Computed values

DFT (PBEsol) gives La$_3$Y$_{12}$Sc [P4/mmm] a D(E) averaged from about 0.4 eV below to about 0.4 eV above E$_F$ of 1.568 states/eV per atom.
BLYP predicts that Y substituting for La in SrLaNiO$_4$ [Cmcm] (1-in-4 replacement) has a D(E) averaged from about 0.4 eV below to about 0.4 eV above E$_F$ of 0.229 states/eV per atom, a spin polarization near the Fermi level of -6.86 %, a net magnetic moment of the simulation cell (spin only) of 1.81 μ_B and a maximum local spin moment of 0.524 μ_B.
HSE06 hybrid DFT gives RuCo$_3$CuAl$_3$ [P4mm] a D(E) averaged from about 0.4 eV below to about 0.4 eV above E$_F$ of 0.298 states/eV per atom, a spin polarization near the Fermi level of -15.10 % and a maximum local spin moment of 2.173 μ_B.
r2SCAN meta-GGA predicts that MnSnSe$_4$ [P-1] has a D(E) averaged from about 0.4 eV below to about 0.4 eV above E$_F$ of 0.229 states/eV per atom, a spin polarization near the Fermi level of 33.80 % and a maximum local spin moment of 3.441 μ_B.
HSE06 hybrid DFT gives a neutral missing Y atom (site 3 of 3) in Y$_7$Pt$_3$ [P6$_3$mc] (40-atom simulation cell) a D(E) averaged from about 0.4 eV below to about 0.4 eV above E$_F$ of 1.007 states/eV per atom.
BLYP gives neutral O at an interstitial site in Ti$_6$VMoC$_4$ [R3m] (24-atom simulation cell) a D(E) averaged from about 0.4 eV below to about 0.4 eV above E$_F$ of 0.711 states/eV per atom.
DFT (PBEsol) predicts that Pt substituting for Sn in RuSn$_2$ [I4/mcm] (1-in-16 replacement) has a D(E) averaged from about 0.4 eV below to about 0.4 eV above E$_F$ of 0.661 states/eV per atom.
LAK predicts that a neutral missing Ru atom (site 2 of 2) in Ti$_6$Ru$_7$Al$_{16}$ [Fm-3m] (29-atom simulation cell) has a D(E) averaged from about 0.4 eV below to about 0.4 eV above E$_F$ of 0.629 states/eV per atom.